According to r2SCAN+rVV10, rhombohedral LuCuO2 in R-3m has a D_calc of 7.84 g/cc, an E_hull (compound itself excluded from the hull) of 45 meV per atom and a crystal binding energy relative to isolated atoms of 6.21 eV atom⁻¹. According to r2SCAN+rVV10, Tl6TeS2 in P31m has a D_calc of 8.53 g/cc, an E_hull (compound itself excluded from the hull) of 7 meV per atom and a crystal binding energy relative to isolated atoms of 2.92 eV atom⁻¹. According to r²SCAN, D03 TbMg3 has a D_calc of 3.96 g/cc, an E_hull (compound itself excluded from the hull) of -21 meV per atom and an electronic density of states at the Fermi level N(EF) of 0.46 per eV per atom. According to r2SCAN+rVV10, orthorhombic Ba5Ga2Se8 in Cmce has a D_calc of 5.40 g/cc, an E_hull (compound itself excluded from the hull) of -7 meV per atom and a crystal binding energy relative to isolated atoms of 4.47 eV atom⁻¹.